{"compound": "bimolecular gas-phase exchange Al(CH₃)₂Cl + AlH₃ → AlH(CH₃)₂ + AlH₂Cl", "method": "ωB97X-D3(BJ)", "newly formed Al–H bond distance in product 1 [Å]": 1.59, "Mayer bond order (MBO) of the newly formed Al–H bond in the first product": 0.94, "charge on Al in the first product from Hirshfeld population analysis [e]": 0.55, "length of the new aluminum–chlorine bond in the second reaction product [Å]": 2.10, "Mayer bond order of the second product's new aluminum–chlorine bond": 1.18, "charge on the aluminum centre in the second product by Hirshfeld partitioning [e]": 0.52}
{"compound": "the reaction acac* + O* → CH3C(O)CHC(CH2)O* + OH* on Ni(111)", "system": "acac: acetylacetonate", "method": "rev-vdW-DF2", "remark": "not checked against measurements", "reaction energy with each species adsorbed separately [eV]": 0.17}